PBE gives the Pb₂SSe (112̄0) surface (space group R3̄m, no. 166) (6.4 Å thick film) (remark: doubtful: it includes the strain energy of another functional's geometry) a surface energy of 0.5 J/m2. rigid-ion Morse (force field) predicts that the Zn₂SnO₄ (010) surface (space group Pbam, no. 55) (4.9 Å thick film) has a surface energy of 0.9 J/m2. As measured, TiC (Fm-3m) has a mean surface energy of 1.19 J/m² (face). revPBE gives the rock-salt TiC (001) surface (space group Fm3̄m, no. 225) (12.9 Å thick film) (remark: doubtful: it includes the strain energy of another functional's geometry) a surface energy of 1.5 J/m2. PET-OMat-S (machine-learned potential) predicts that the (10-10) surface of Ta2N (space group P-3m1) (10.8 Å film) has a surface energy of 2.7 J/m2.